DFT results

Compound, Space group, System, Functional, Average volume per atom [Å^3/atom]
Re3S2SeTe3, Cm, at 6 GPa, HSE06+D3(BJ), 18.5